DFT results

Compound	Symmetry	expt.	Theory	Volumetric mass density [g cm⁻³]	Decomposition energy (negative if stable) [meV per atom]	Energy of cohesion [eV/atom]
tin(II) sulfate	C222₁, orthorhombic	SnSO4 (orthorhombic, Pnma): density 4.15 g/cm³ (298 K)	DFT (PBE)	3.60	27	4.45